Crystal, Space group, Functional, Result
Ir3InAl2, "P4/mmm, #123", r2SCAN meta-GGA, "optical dielectric constant (real part, 633 nm) 1.7; Im(ε) at 633 nm 15"
Nb3SbTe3, P63/m, HSE06 hybrid DFT, calculated energy gap 0.00 eV